CsBiCdCl6 (space group P312)
functional: DFT-HSE06
theoretical minimum vertical gap between the valence and conduction bands: 5.11 eV

Ti₂Mg₃B₁₀ (space group #191)
functional: DFT-PBEsol
electron-phonon resistivity at 300 K: 8.1 μΩ·cm

SnBa₃S₄ (space group #160)
functional: DFT-r2SCAN
V/N: 32.1 Å³/atom

Tc₂ReTi (space group #123)
functional: DFT-PBE
total magnetic moment per atom: 0.00 μB per atom

copper germanium telluride (space group #44)
functional: rev-vdW-DF2
V/N: 27.1 Å³/atom

Ir₂LaB₂ (space group #139)
functional: DFT-PBEsol
ω_log: 20.4 meV
λ⟨ω²⟩: 354 meV²

KPb2 (space group Imma)
functional: DFT-r2SCAN
total magnetic moment per atom: 0.00 μB per atom

Bi₂O₂ClF (space group #11)
functional: r2SCAN+rVV10
formation enthalpy: -1.73 eV per atom